{"formula": "vacuum-separated HfO2 (010) slab containing 6 cation planes and constructed from the antipolar orthorhombic structure (space group Pbca)", "case": "indexed on a 10.0 × 5.2 × 5.0 Å cell, bare", "xc": "PBEsol on r2SCAN+rVV10 geometries", "remark": "not checked against measurements; it may have no barrier to the lower form; only metastable", "γ_surf (mean of both faces) [J m⁻²]": 1.81, "energy measured from that of the bulk P21/c monoclinic structure [meV per cation]": 516.4, "magnitude of the vacuum-level step across the film [eV]": 0.00}
{"formula": "T-phase (P42/nmc) Hf0.5Zr0.5O2 (110) film with 6 layers of metal ions and vacuum on both sides", "case": "indexed on a 3.6 × 3.6 × 5.2 Å cell, Hf and Zr in alternate planes, with 2 × (O added as a peroxide) on each face per 26 Å² cell", "xc": "r2SCAN+rVV10", "remark": "not checked against measurements; it may have no barrier to the lower form; only metastable", "γ_surf (mean of both faces, relative to the crystal and free O2 at 0 K) [J m⁻²]": 1.98, "relative energy (references: bulk monoclinic P21/c and free O2, 0 K) [meV per cation]": 635.1, "ΔE above the lowest-energy configuration found for the same film [meV per cation]": 32}